According to PBEsol, a neutral titanium-site vacancy (V(Ti)) in Ti2NbZn (space group I4/mmm, #139) (36-atom cell, μ_i = μ_i(pure element)) has a ΔE_f of 1.9 eV. At the r2SCAN+SOC level, neutral interstitial gallium (Ga(i)) in Mg2HfGa5 (space group P-1, #2) (32-atom cell, μ_i = μ_i(pure element)) (remark: doubtful: it includes the strain energy of another functional's geometry) shows a ΔE_f of 1.2 eV. At the PBEsol level, a neutral niobium-site vacancy (V(Nb)) (site 1 of 2) in Nb4ZnAlC2 (space group P-6m2, #187) (32-atom cell, μ_i = μ_i(pure element)) shows a ΔE_f of 4.3 eV. At the MS0 level, a neutral Sc vacancy (14-fold site) in YSc4Ir5 (space group P4/mmm) (40-atom cell, from the pure elements) (remark: doubtful: it includes the strain energy of another functional's geometry) shows a ΔE_f of 4.5 eV. According to r²SCAN, neutral antisite niobium on the tungsten sublattice (Nb(W)) in Nb2VWC3 (space group R3m, #160) (28-atom cell, μ_i = μ_i(pure element)) has a ΔE_f of -1.8 eV. At the LAK level, a neutral Ge vacancy (next to 1 Si and 3 Sn) in Si8Ge3Sn5 (space group P1) (32-atom cell, from the pure elements) (remark: doubtful: it includes the strain energy of another functional's geometry) shows a ΔE_f of 1.8 eV. According to r²SCAN, a neutral cadmium-site vacancy (V(Cd)) (site 1 of 3) in CsLiCd3O4 (space group Cm, #8) (27-atom cell, μ_i = μ_i(pure element)) has a ΔE_f of 4.9 eV. According to OFR2, neutral interstitial titanium (Ti(i)) in Ti6N2O (space group P-31m, #162) (27-atom cell, μ_i = μ_i(pure element)) (remark: doubtful: it includes the strain energy of another functional's geometry) has a ΔE_f of 5.1 eV. At the PBEsol level, a neutral cobalt-site vacancy (V(Co)) (site 2 of 4) in Hf3Co8Cu (space group R3m, #160) (36-atom cell, μ_i = μ_i(pure element)) shows a ΔE_f of 2.0 eV. At the r²SCAN level, a neutral carbon interstitial defect (C(i)) in Mg3ZrPt2 (space group Pmc21, #26) (24-atom cell, μ_i = μ_i(pure element)) shows a ΔE_f of 0.8 eV. According to mBEEF, a neutral Cu vacancy in Ra2CuPoO6 (space group Fm-3m) (40-atom cell, from the pure elements) (remark: doubtful: it includes the strain energy of another functional's geometry) has a ΔE_f of 3.0 eV. At the MS-PBEl level, a neutral xenon interstitial defect (Xe(i)) in Ti2AlSn (space group P4/mmm, #123) (32-atom cell, μ_i = μ_i(pure element)) (remark: doubtful: it includes the strain energy of another functional's geometry) shows a ΔE_f of 9.7 eV. At the HSE06 level, neutral antisite platinum on the copper sublattice (Pt(Cu)) (next to 3 Cu and 5 Pt) in Y2Pt5Cu5 (space group Pmmm, #47) (24-atom cell, μ_i = μ_i(pure element)) (remark: doubtful: it includes the strain energy of another functional's geometry) shows a ΔE_f of -0.4 eV. At the r²SCAN level, neutral antisite selenium on the tungsten sublattice (Se(W)) in WMoSe3Te (space group P-6m2, #187) (48-atom cell, μ_i = μ_i(pure element)) (remark: doubtful: it includes the strain energy of another functional's geometry) shows a ΔE_f of 4.8 eV. At the HSE06 level, a neutral platinum-site vacancy (V(Pt)) in PtPd2Te6 (space group P-3m1, #164) (36-atom cell, μ_i = μ_i(pure element)) (remark: doubtful: it includes the strain energy of another functional's geometry) shows a ΔE_f of 2.4 eV. At the MACE-MPA-0 (machine-learned potential) level, a neutral Ti vacancy (site 2 of 2) in Ti2Fe2Rh2GaAl (space group P-4m2) (32-atom cell, from the pure elements) shows a ΔE_f of 3.5 eV.